Computed values

We ran transition-state theory on RPBE//r2SCAN+rVV10 on the etch step (*O)(*Si)(*SiH)SiF + HF(g) → (*Si)(*SiH)SiF2···*OH (HF adding across the Si-O back bond; O inserted in one of its back bonds) on dimerized Si(100)-(2×1) with one terminal Si-H bond per dimer atom (supercell cross-section 1.18 nm²) (remark: r2SCAN+rVV10 missed its lab check on barriers) and found that its log10 of the reaction rate per free site in s⁻¹ from the gas phase at 1 Torr and 25 °C is -15.0, its log10 of the reaction rate per free site in s⁻¹ from the gas phase at 1 Torr and 250 °C is -7.4 and its log10 of the reaction rate per free site in s⁻¹ from the gas phase at 1 Torr and 600 °C is -3.3.